Computed values

Task: estimate the r2SCAN+rVV10 result for the (010) surface of ClNSi (Pca2_1, No. 29).
Answer: surface energy 0.1 J/m²

Q: What does r2SCAN+rVV10 give for N2O3Zr3 (Cmcm, No. 63)?
A: The calculated Kane energy of the transition across the least direct gap is 0.56 eV.

Q: What does Ziman's formula (on r2SCAN's electron-phonon coupling, with PBEsol's spin-orbit correction) give for AlB2-type Si2Yb?
A: The rise of the phonon-limited resistivity with temperature at 300 K in r2SCAN, with any correction for spin-orbit coupling is 0.389 % per K.

Q: What does Boltzmann equation in r2SCAN+rVV10, with Ge's mass set to 207.2 give for SrGeSe2 (P21/c) (temperature: 300, mass of: Ge, mass: 207.2)?
A: The share of the lattice thermal conductivity that is tunnelling between modes at 300 K by the Boltzmann equation in r2SCAN, with one element's mass changed is 7.09 %, the share of the heat-carrying phonons' scattering that is by four-phonon collisions at 300 K by the Boltzmann equation in r2SCAN, with one element's mass changed is 7.8 %, the free path beyond which half of the heat is carried at 300 K by the Boltzmann equation in r2SCAN, with one element's mass changed is 9.6 nm, the lattice thermal conductivity along a at 300 K by the Boltzmann equation in r2SCAN, with one element's mass changed is 1.94 W/(m K), the lattice thermal conductivity along b at 300 K by the Boltzmann equation in r2SCAN, with one element's mass changed is 1.21 W/(m K) and the lattice thermal conductivity along c at 300 K by the Boltzmann equation in r2SCAN, with one element's mass changed is 2.60 W/(m K).

Q: What does r2SCAN+DMFT at 600 K with a fixed double counting, paramagnetic, with an assumed rate for phonons give for Al3Fe4Si (P4/mmm, No. 123)?
A: The resistivity at 600 K by DMFT is 78 μΩ cm.

Q: What does r2SCAN+rVV10 give for ZnAl2GeN4 (I-42m)?
A: The formation energy is -1.0 eV per atom.

Q: What does HSE06 with spin-orbit coupling where it matters, averaged at 300 K give for PbGe2I6 (P-31m) (carriers: holes)?
A: The mean hole mass in HSE06 is 0.93 mₑ.

Q: What does r2SCAN+rVV10 give for Nb5Se4 (I4/m)?
A: The spin polarisation of the current, negative for the minority spin is 0.00 %, the root-mean-square Fermi velocity is 3.55 10⁵ m/s, the lowest plasma frequency of any direction is 2.80 eV, the resistivity times mean free path is 20.6 10⁻¹⁶ Ω m², the resistivity times mean free path, along the best axis is 14.9 10⁻¹⁶ Ω m² and the resistivity times mean free path, along the worst axis is 25.6 10⁻¹⁶ Ω m².

Task: estimate the r2SCAN meta-GGA result for AlMo4S8 (F-43m, No. 216).
Answer: density 4.73 g/cm³, energy above competing phases -26 meV/atom and cohesive energy 4.83 eV/atom

Q: What does G₀W₀@HSE06 with spin-orbit coupling give for ordered In0.75Ga0.25Sb (P-43m, No. 215)?
A: The inversion energy by G0W0 (negative if inverted) is 0.15 eV and the margin of the class by G0W0 is 0.15 eV.

Task: estimate the r2SCAN+DMFT at 600 K with a fixed double counting, paramagnetic, with an assumed rate for phonons result for AlCo2Mn (Fm-3m, No. 225).
Answer: resistivity at 600 K by DMFT 178 μΩ cm and paramagnet's Seebeck coefficient at 600 K by DMFT 7 μV/K

Q: What does HSE06 hybrid DFT give for ordered Mg0.5Cd0.5O (Pna2_1, No. 33)?
A: The calculated band gap is 2.9 eV.